{"compound": "FeNb2S6", "space_group": "Cm", "system": "Cm order with 56% unlike pairs", "method": "mTASK", "net magnetization [μB per atom]": 0.0}
{"compound": "C4H10N2S4", "space_group": "P21/c", "system": "at 8 GPa", "method": "rVV10", "frequency of the lowest Γ-point optical mode (negative values denote imaginary frequencies) [cm⁻¹]": 52.59}
{"compound": "MgZrF6", "space_group": "P4/mmm", "system": "+1.6% biaxial strain in the (001) plane", "method": "PBE0", "computed minimum direct band gap [eV]": 3.053, "strain energy [meV atom⁻¹]": 6.411, "average in-plane stress (tensile positive) [GPa]": 3.660}
{"compound": "Hg3Zn3Se4Te2", "space_group": "P3m1", "system": "+2% biaxial strain in the (0001) plane", "method": "Stillinger-Weber (force field)", "strain energy [meV atom⁻¹]": 6.099, "average in-plane stress (tensile positive) [GPa]": 1.776}